First-principles data

gaseous MoO2(OiPr), name: isopropoxodioxomolybdenum; ωB97M-V without VV10//ωB97X-D3(BJ) (remark: not checked against measurements); mean static electronic polarizability 12.9 Å³
gaseous GeCl3(OSiMe3), name: trichloro(trimethylsiloxy)germane; ωB97M-V without VV10//ωB97X-D3(BJ) (remark: not checked against measurements); mean static electronic polarizability 19.7 Å³
gaseous ZrCl4(py), name: tetrachloro(pyridine)zirconium; ωB97M-V without VV10//ωB97X-D3(BJ) (remark: not checked against measurements); mean static electronic polarizability 24.0 Å³
gaseous NbF5(OH2), name: aquapentafluoroniobium; ωB97M-V without VV10//ωB97X-D3(BJ) (remark: not checked against measurements); mean static electronic polarizability 7.41 Å³